orthorhombic La4PtSSeTe (space group Imma) | DFT-HSE06 (remark: doubtful: it includes the strain energy of another functional's geometry) | energy of mixing from La4PtSeS2 and La4PtSeTe2 in the Imma structure: 68.05 meV/atom